## Ni2Zr2Ge3 (space group P21/m, no. 11), substitutional gold impurity at the nickel site (Au_{Ni}), 1-in-8 replacement
LDA results
density of states within about 0.4 eV of the Fermi level: 0.494 states/eV per atom